Calculated properties

r2SCAN on r2SCAN+rVV10 geometries run on α-cristobalite SiO2(101) with 4.9 Si-CH3 per nm², surface Si atom (bonded to 3 O, and to O of the adsorbate; 2.3 Å below the adsorbate-free surface's top heavy atom) beside reacted atomic O (turned into CH3O (with CH3 from the slab, on Si)), coverage 0.61 per nm² (remark: other products may be lower) finished: Bader charge of Si (ground state) = 3.23 e, Bader charge of Si (with the core hole, counting its charge) = 3.49 e
DD-r2SCAN run on m-hafnia, Ag replacing Hf, net spin 0 μB at charge +1 and 1 μB at charge 0 (remark: one charge is never the lowest (negative U); the carrier changes its orbital on the way; one vibration describes it poorly; the host also self-traps holes; from an extrapolated curve; such barriers missed their lab check, and real ones can be far lower) finished: classical capture barrier from the configuration-coordinate curves (hole capture at charge 0) = 0.37 eV
DFT-HSE06 run on interstitial H in amorphous InGaZnO4, mean over 8 sites with 1 In + 1 Ga around the hydroxyl's O, Fermi level at the conduction band minimum, against ½H2 (remark: a learned potential made the glass; not checked against measurements) finished: formation energy (charge +1) = -0.87 eV
RPBE//rev-vdW-DF2 run on NO* + * → N* + O* on Ru(10-11), with * a surface site finished: activation barrier from the adsorbed reactant = 0.16 eV